DFT results

Rb4CuGe2O7 (space group No. 2) was studied in r2SCAN+U, where its formation enthalpy equals -1.79 eV atom⁻¹.